Computed values

Formula; Symmetry; System; Method; E_surf [J m-2]
(001)-oriented orthorhombic YZn3 surface; Pnma, No. 62; 5.0 Å film; r2SCAN; 1.29
(010)-oriented orthorhombic Ga2AlPAs2 surface; Imm2, No. 44; 17.8 Å film; r2SCAN; 0.71
(11-20)-oriented trigonal Ga3AlP2Sb2 surface; P3m1, No. 156; 10.2 Å film; PBEsol; 0.45
(100)-oriented tetragonal Mg2Rh2Zn surface; P4/mbm, No. 127; 12.9 Å film; r2SCAN+D3(BJ)-ATM; 1.93